Calculated properties

V₂Ir₃Zn in P4/mmm, no. 123 by PET-OMat-S (machine-learned potential) → lowest optical phonon at the zone centre (negative if imaginary) 66.26 cm⁻¹
Ba₅Sr₂ in R3̄m, no. 166 by GGA-PBEsol → lowest optical phonon at the zone centre (negative if imaginary) 41.48 cm⁻¹